First-principles data

Crystal  Space group  Theory  Remark  Result
tetragonal KCa4Sb3  P4/mmm  HSE06  -  C44 -6.49 GPa
tetragonal MgGeBi2  I-42d  N12  -  C44 16.61 GPa; polycrystalline Poisson's ratio ν (Hill average) 0.341; polycrystalline longitudinal sound velocity 2.839 km/s; polycrystalline shear wave velocity 1.396 km/s; elastic Debye temperature θD 143.3 K
hexagonal ScAg5  P-62m  PET-OMAD-S (machine-learned potential)  -  C44 28.70 GPa; polycrystalline Poisson's ratio ν (Hill average) 0.357; polycrystalline longitudinal sound velocity 4.052 km/s; polycrystalline shear wave velocity 1.911 km/s; elastic Debye temperature θD 247.9 K
Ag2NiGeS4  I-4  PET-OMat-S (machine-learned potential)  -  C44 18.43 GPa; polycrystalline Poisson's ratio ν (Hill average) 0.390; polycrystalline longitudinal sound velocity 4.104 km/s; polycrystalline shear wave velocity 1.746 km/s; elastic Debye temperature θD 213.0 K
trigonal RaPbSO6  P312  PET-MAD-S 1.6 (machine-learned potential)  -  C44 47.89 GPa; polycrystalline Poisson's ratio ν (Hill average) 0.301; polycrystalline longitudinal sound velocity 4.660 km/s; polycrystalline shear wave velocity 2.486 km/s; elastic Debye temperature θD 334.7 K
trigonal Al6P2As3Sb  P3m1  PET-MAD-S 1.6 (machine-learned potential)  -  C44 32.36 GPa; polycrystalline Poisson's ratio ν (Hill average) 0.263; theoretical Vickers hardness (Hv, empirical model) 5.820 GPa; polycrystalline longitudinal sound velocity 5.929 km/s; polycrystalline shear wave velocity 3.361 km/s; elastic Debye temperature θD 390.5 K
rhombohedral Ga3Al2P4Bi  R3m  MACE-MPA-0 (machine-learned potential)  -  C44 24.02 GPa; polycrystalline Poisson's ratio ν (Hill average) 0.322; polycrystalline longitudinal sound velocity 4.953 km/s; polycrystalline shear wave velocity 2.541 km/s; elastic Debye temperature θD 299.3 K
rhombohedral Mg3Pd3In  R-3m  PET-OMat-S (machine-learned potential)  -  C44 23.24 GPa; polycrystalline Poisson's ratio ν (Hill average) 0.345; polycrystalline longitudinal sound velocity 4.274 km/s; polycrystalline shear wave velocity 2.077 km/s; elastic Debye temperature θD 262.0 K
ZrNb2Mo3  P4/mmm  PET-OMAD-S (machine-learned potential)  -  C44 29.12 GPa; polycrystalline Poisson's ratio ν (Hill average) 0.390; polycrystalline longitudinal sound velocity 4.965 km/s; polycrystalline shear wave velocity 2.110 km/s; elastic Debye temperature θD 277.1 K
trigonal B3AlP2Sb2  P3m1  MACE-MPA-0 (machine-learned potential)  doubtful: it relaxed to a cell whose proportions differ from the given one's by over 8%  C44 29.87 GPa; polycrystalline Poisson's ratio ν (Hill average) 0.338; polycrystalline longitudinal sound velocity 5.690 km/s; polycrystalline shear wave velocity 2.813 km/s; elastic Debye temperature θD 369.2 K
tetragonal MgAg2SiTe4  I-4  PET-OMat-S (machine-learned potential)  -  C44 19.79 GPa; polycrystalline Poisson's ratio ν (Hill average) 0.334; polycrystalline longitudinal sound velocity 3.386 km/s; polycrystalline shear wave velocity 1.692 km/s; elastic Debye temperature θD 178.1 K
SrLaIr2P2  P-3m1  PET-MAD-S 1.6 (machine-learned potential)  -  C44 26.54 GPa; polycrystalline Poisson's ratio ν (Hill average) 0.358; polycrystalline longitudinal sound velocity 4.027 km/s; polycrystalline shear wave velocity 1.894 km/s; elastic Debye temperature θD 228.2 K
cubic RuAuZn2  Fm-3m  HSE06  -  C44 100.7 GPa; polycrystalline Poisson's ratio ν (Hill average) 0.311; polycrystalline longitudinal sound velocity 4.633 km/s; polycrystalline shear wave velocity 2.427 km/s; elastic Debye temperature θD 333.3 K
tetragonal ScMn2Si2  I4/mmm  MACE-MPA-0 (machine-learned potential)  -  C44 77.18 GPa; polycrystalline Poisson's ratio ν (Hill average) 0.243
trigonal Cd3HgS2Te2  P3m1  PBEsol  -  C44 11.61 GPa; polycrystalline Poisson's ratio ν (Hill average) 0.367; polycrystalline longitudinal sound velocity 3.321 km/s; polycrystalline shear wave velocity 1.523 km/s; elastic Debye temperature θD 165.7 K
tetragonal NbW3  P4/mmm  PET-OMAD-S (machine-learned potential)  -  C44 97.22 GPa; polycrystalline Poisson's ratio ν (Hill average) 0.332; polycrystalline longitudinal sound velocity 4.833 km/s; polycrystalline shear wave velocity 2.426 km/s; elastic Debye temperature θD 320.9 K
rhombohedral CaPS3  R-3  PET-OMAD-S+D3(BJ) (machine-learned potential)  -  C44 11.90 GPa; polycrystalline Poisson's ratio ν (Hill average) 0.284
Sc2AlIn  Fm-3m  PBEsol  -  C44 76.07 GPa; polycrystalline Poisson's ratio ν (Hill average) 0.333
trigonal Na6OPo2  P-3m1  PET-MAD-S 1.6 (machine-learned potential)  -  C44 15.61 GPa; polycrystalline Poisson's ratio ν (Hill average) 0.239; polycrystalline longitudinal sound velocity 3.127 km/s; polycrystalline shear wave velocity 1.831 km/s; elastic Debye temperature θD 207.8 K
rhombohedral lithium gallium telluride (LiGaTe2)  R-3m  PET-MAD-S 1.6 (machine-learned potential)  -  C44 25.22 GPa; polycrystalline Poisson's ratio ν (Hill average) 0.263; polycrystalline longitudinal sound velocity 3.359 km/s; polycrystalline shear wave velocity 1.906 km/s; elastic Debye temperature θD 216.8 K
rhombohedral HgAl4As4S  R3m  MACE-MPA-0 (machine-learned potential)  -  C44 25.10 GPa; polycrystalline Poisson's ratio ν (Hill average) 0.326; polycrystalline longitudinal sound velocity 4.986 km/s; polycrystalline shear wave velocity 2.536 km/s; elastic Debye temperature θD 293.2 K
tetragonal Sc4SiGeS2  I-4m2  PET-OMat-S (machine-learned potential)  -  C44 36.75 GPa; polycrystalline Poisson's ratio ν (Hill average) 0.229; polycrystalline longitudinal sound velocity 6.365 km/s; polycrystalline shear wave velocity 3.773 km/s; elastic Debye temperature θD 463.7 K
tetragonal ordered In0.8Al0.2Sb  I-4  PET-OMat-S (machine-learned potential)  -  C44 26.17 GPa; polycrystalline Poisson's ratio ν (Hill average) 0.290; theoretical Vickers hardness (Hv, empirical model) 2.873 GPa; polycrystalline longitudinal sound velocity 3.525 km/s; polycrystalline shear wave velocity 1.918 km/s; elastic Debye temperature θD 194.5 K
rhombohedral ordered GaAs0.8Sb0.2  R3m  PBEsol  -  C44 34.81 GPa; polycrystalline Poisson's ratio ν (Hill average) 0.251; theoretical Vickers hardness (Hv, empirical model) 5.771 GPa; polycrystalline longitudinal sound velocity 4.630 km/s; polycrystalline shear wave velocity 2.668 km/s; elastic Debye temperature θD 306.6 K